{"compound": "HfTi₂N₃", "space_group": "Immm", "method": "PBEsol+SOC", "Tc (μ* = 0.10) [K]": 10, "Tc (μ* = 0.16) [K]": 5.1}
{"compound": "Mo₅Si₃", "space_group": "P6₃/mcm", "method": "r2SCAN", "Tc (μ* = 0.10) [K]": 6.0, "Tc (μ* = 0.16) [K]": 2.8}